Calculated properties

When GaHg (space group P213) (-1% uniaxial strain along [001]) is calculated with PET-OMAD-S (machine-learned potential), the volume per atom is 21.6 Å3/atom.

When ordered CdS0.4Se0.4Te0.2 (space group R3m, No. 160) is calculated with PET-OMat-S+D3(BJ) (machine-learned potential), the bulk modulus is 50 GPa.

When Pt2InBi (space group Pmn2_1, No. 31) is calculated with rev-vdW-DF2, the heat of formation is -0.20 eV atom⁻¹.

We ran DFT (PBE) on C15 TaCo2 and found that its heat of formation is -0.22 eV atom⁻¹.

When Na2Mn3O4 (space group C2/c) is calculated with PBE+U, the cell length a is 15.28 Å, the lattice parameter b is 5.821 Å, the lattice parameter c is 5.861 Å and the β (conventional cell) is 107.3 degrees.

When Fe7Ni (space group Cmmm) is calculated with DFT (PBE), the magnetization M is 2.19 μB/atom.

When RbMg2AsSe (space group I-4m2, No. 119) is calculated with PBEsol+D3, the volume per atom is 31.6 Å3/atom.

We ran PET-MAD-S 1.6 (machine-learned potential) on W2Mo5N7 (space group P-6m2, No. 187) (biaxially strained by +1% in the (0001) plane) and found that its strain-induced change in total energy is 3.224 meV/atom and its mean in-plane stress (negative in compression) is 4.897 GPa.

We ran PBE+D3(BJ) on TiCl4 (space group P2/c, No. 13) and found that its shortest Cl–neighbor distance in the first coordination shell is 2.188 Å and its longest Cl–neighbour distance in the first coordination sphere is 2.571 Å.

We ran DFT (PBEsol) on Ta2Si (space group I4/mcm, No. 140) (+3% (100) biaxial strain, out-of-plane dimension fixed) and found that its density of states within about 0.2 eV of the Fermi energy is 0.569 states/eV per atom, its strain-induced change in total energy is 41.70 meV/atom and its mean in-plane stress (negative in compression) is 13.23 GPa.

We ran r2SCAN meta-GGA on CoNiGeSi (space group P2_1, No. 4) (+3% (010) biaxial strain, out-of-plane dimension fixed) and found that its density of states within about 0.2 eV of the Fermi energy is 0.457 states/eV per atom.

When KBiHf2O6 (space group Amm2, No. 38) (biaxially strained by -1.5% in the (100) plane) is calculated with DFT (PBEsol), the longest Hf–neighbour distance in the first coordination sphere is 2.141 Å and the strain along the (100) plane normal is 0.918 %.